First-principles data

At the HSE06@PBE level, the (100) surface of BiSbSe3 in Pnma (17.4 Å film) shows a calculated band gap of 1.4 eV.

At the MACE-MPA-0 (machine-learned potential) level, rhombohedral AlO3Sc in No. 148 shows a C44 of 98.22 GPa, a Poisson's ratio ν_H in the Hill approximation of 0.288, a v_L (polycrystal) of 9.158 km/s, a transverse sound velocity v_t of the polycrystalline aggregate of 4.995 km/s and a Debye temperature from elastic wave velocities of 762.5 K. Measurements on AlO3Sc (perovskite, Pnma) find a longitudinal speed of sound of 10.08 km/s (isotropic aggregate value) and a transverse speed of sound of 5.72 km/s (isotropic aggregate value).